DFT results

Within r²SCAN, monoclinic Hf2ZrGeO8 [P2, #3] is found to have a volume of 13.1 Å^3/atom.

Within r²SCAN+rVV10, AuAg2CuIn [R3m] is found to have a density of states within about 0.2 eV of the Fermi energy of 0.281 states/eV per atom.